Simulation summary

## SiO$_2$(101) (α-cristobalite, 4.9 single silanols/nm²), band of the bend of OH bonded to Si (mixed with the Si-O stretch of OH bonded to Si; the lower in wavenumber of 2 such; 3 modes per cell) at the reacting site after the step Hf-O-H* + TiCl4 → Hf-O-TiCl3* + HCl (earlier: HfCl4 binds at O-H and loses Cl as HCl, then H2O replaces the grafted group's Cl with OH, releasing HCl (three times)), 1.6 nm² cell
PBEsol results
remark: not checked against measurements; the product may have lower forms
out-of-plane IR intensity per cell: 130 km/mol

## H-saturated Si(100)-2×1 (two H per dimer, one on each Si), band of the Si-H stretch of SiH bonded to three Si (the highest in wavenumber of 3 such; one mode per cell) at the reacting site after the step Si-H* + Ir(acac)3 → Si-Ir(acac)2* + Hacac, 1.2 nm² cell
r²SCAN+rVV10 results
remark: not checked against measurements; the product may have lower forms
out-of-plane IR intensity per cell: 7.1 km/mol

## β-Si$_3$N$_4$(0001) surface terminated with 6.0 NH$_2$ and 6.0 NH per nm², band of the antisymmetric N-H stretch of weakly hydrogen-bonded NH2 bonded to Si (one mode per cell) at the reacting site after the step N-H* + RuCp2 → N-Ru(C5H5)* + CpH, 1.5 nm² cell
PBEsol results
remark: not checked against measurements; the product may have lower forms
out-of-plane IR intensity per cell: 21 km/mol

## amorphous InGaZnO4 with 6.9 OH per nm², band of the Mo-Cl stretch of Cl bonded to Mo (mixed with the In-O stretch of OH bonded to Ga and In; one mode per cell) at the reacting site before the step O-H* + O-MoO2Cl* → (O)2MoO2* + HCl (earlier: MoO2Cl2 binds at O-H and loses Cl as HCl), 1.2 nm² cell
r²SCAN+rVV10 results
remark: not checked against measurements; one small patch, and a learned potential made the glass; less sure, as it couples to atoms that were held
out-of-plane IR intensity per cell: 10 km/mol